compound	symmetry	theory	result
Y2NiZnC	P4/mmm	r2SCAN	ρλ along the worst axis 14.7 ×10⁻¹⁶ Ω m²
TaVGaC	P-3m1	r2SCAN	DOS at EF 0.48 per eV per atom